First-principles data

r2SCAN run on Co diffusion along the coincidence interface of Ru(0001) with β-Si3N4(0001), matched at 25:3 surface cells, rotated by 30°, Si3N4 strained by 2.6% and 2.6% (remark: this method missed its lab check; an idealized interface) finished: Em of the substitutional Co–Ru vacancy pair along [2-1-10] = 2.41 eV, Em of the substitutional Co–Ru vacancy pair along [01-10] = 2.41 eV, barrier to cobalt migration by an interstitial or interstitialcy mechanism along [2-1-10] = 1.95 eV, barrier to cobalt migration by an interstitial or interstitialcy mechanism along [01-10] = 1.95 eV
PBEsol run on Co migration along the hcp Ru (10-13)[1-210] symmetric tilt GB (remark: the same calculation in r2SCAN missed its lab check) finished: Em of the substitutional Co–Ru vacancy pair along [1-210] = 1.15 eV, Em of the substitutional Co–Ru vacancy pair along [30-3-2] = 2.86 eV, barrier to cobalt migration by an interstitial or interstitialcy mechanism along [1-210] = 2.12 eV, barrier to cobalt migration by an interstitial or interstitialcy mechanism along [30-3-2] = 3.22 eV